Computed values

detailed balance with unit sticking on rev-vdW-DF2 gives SiH2Cl2 on Si/Ti-terminated Ti5Si3(0001) (remark: this method missed its lab check on binding energies; the program warned about an electronic state; some starts fell apart, so it may be short-lived) a log10 of the thermal desorption rate constant k_des in s⁻¹ at 200 °C of -10.9, a log10 of the thermal desorption rate constant k_des in s⁻¹ at 300 °C of -6.0 and a log10 of the thermal desorption rate constant k_des in s⁻¹ at 400 °C of -2.6.
transition-state theory with Eckart tunneling on PBE0-D3(BJ)//ωB97X-D3(BJ) gives the gas-phase protolysis MoH2Cp2 + N2H4 → MoH2(NH2NH)Cp + CpH (remark: the same calculation in ωB97M-V missed its lab check on rates) a base-10 logarithm of the limiting high-pressure rate constant k∞ in cm³ molecule⁻¹ s⁻¹ at 100 °C of -35.6, a base-10 logarithm of the limiting high-pressure rate constant k∞ in cm³ molecule⁻¹ s⁻¹ at 200 °C of -31.1, a base-10 logarithm of the limiting high-pressure rate constant k∞ in cm³ molecule⁻¹ s⁻¹ at 300 °C of -28.2 and a base-10 logarithm of the limiting high-pressure rate constant k∞ in cm³ molecule⁻¹ s⁻¹ at 400 °C of -26.0.